SrGaGeH (#156); PW91; conduction-band effective mass 0.03 mₑ
Pb2MgSe2Te (#139); DFT (PBEsol); conduction-band effective mass 0.16 mₑ
MgCdTe2 (P-4m2); DFT (PBEsol); conduction-band effective mass 0.12 mₑ
TiSi2C3 (I-4m2); DFT (PBEsol) (remark: doubtful); conduction-band effective mass 0.30 mₑ
rubidium silver bismuth chloride (Rb2AgBiCl6) (#225); DFT (PBEsol); conduction-band effective mass 0.37 mₑ
zinc-blende ZnS (F-43m); PBEsol+D3(BJ); conduction-band effective mass 0.16 mₑ [lab value: electron mass = 0.34 m_e (cubic)]
rutile magnesium fluoride (#136), 2 GPa; PBE+D3(BJ); conduction-band effective mass 0.53 mₑ
cubic potassium bismuthide (#225); DFT (PBEsol); conduction-band effective mass 0.05 mₑ
zinc-blende CdS (F-43m), -3.6% biaxial strain in the (001) plane; DFT (PBE); conduction-band effective mass 0.12 mₑ [lab value: unstrained CdS (P63mc): electron mass = 0.2 m_e (300 K)]
cadmium germanium phosphide chalcopyrite; DFT (PBE); conduction-band effective mass 0.08 mₑ
zinc blende beryllium selenide, biaxially strained by -1.5% in the (001) plane; DFT (PBE); conduction-band effective mass 0.35 mₑ
cubic diamond (carbon), biaxially strained by -1% in the (001) plane; revPBE; conduction-band effective mass 0.40 mₑ [lab value: unstrained C (diamond, Fd-3m): electron mass = 0.386 m_e (single crystal, conductivity, time-resolved cyclotron resonance)]
antifluorite lithium telluride; r2SCAN+D3(BJ); conduction-band effective mass 0.35 mₑ
tetragonal CsAuCl3 perovskite (I4/mmm); revPBE+D3(BJ); conduction-band effective mass 0.25 mₑ
rock salt lithium chloride (#225), biaxially strained by +1.2% in the (001) plane; DFT (PBE); conduction-band effective mass 0.47 mₑ
cubic lithium antimonide; MS2; conduction-band effective mass 0.36 mₑ
In2AlN3 (I-4m2); DFT (PBEsol); conduction-band effective mass 0.08 mₑ
zinc blende ZnO, 3 GPa; DFT (r2SCAN); conduction-band effective mass 0.18 mₑ [lab value: ZnO (phase not stated) at ambient pressure: electron mass = 0.24 m_e (single crystal, bare mass, magnetic field perpendicular to c, cyclotron resonance)]
gallium phosphide (GaP); PBEsol+D3(BJ); conduction-band effective mass 0.31 mₑ [lab value: electron mass = 0.25 m_e (n-type, cyclotron mass, B along [100], pulsed-field cyclotron resonance)]
rock salt strontium sulfide (#225), [111] axis strained uniaxially by -1.2%; DFT (PBEsol); conduction-band effective mass 0.39 mₑ
B2PSb (#160), ε = +3% along [0001], all other strain components zero; PBE+D3(BJ) (remark: doubtful: the gap is so narrow that the bands may be inverted); conduction-band effective mass 0.32 mₑ
hexagonal lithium phosphide, biaxially strained by +1.5% in the (11-20) plane; DFT (PBEsol); conduction-band effective mass 0.29 mₑ
Cu4BrCl3 (#215); DFT (PBE); conduction-band effective mass 0.19 mₑ
Mg3BiAs (#12); DFT (PBEsol) (remark: doubtful: the gap is so narrow that the bands may be inverted); conduction-band effective mass 0.03 mₑ
cubic cerium dioxide, +1.5% biaxial strain parallel to (001), zero out-of-plane strain; WC (remark: doubtful); conduction-band effective mass 3.40 mₑ
Cd2HgSSe2 (#119); PBEsol+D3 (remark: doubtful: the gap is so narrow that the bands may be inverted); conduction-band effective mass 0.03 mₑ
AlBN2 (R3m); DFT (PBEsol); conduction-band effective mass 0.42 mₑ
ZrPtGe (#216); DFT (LDA); conduction-band effective mass 1.12 mₑ
K2PtBr4 (P4/mmm); LAK; conduction-band effective mass 0.65 mₑ
rock-salt CaS (Fm-3m), +2% uniaxial strain along [001], other dimensions held; WC (remark: doubtful); conduction-band effective mass 0.41 mₑ
K4ICl3 (#221); PW91; conduction-band effective mass 0.42 mₑ
ScInN2 (#160); MS2; conduction-band effective mass 0.19 mₑ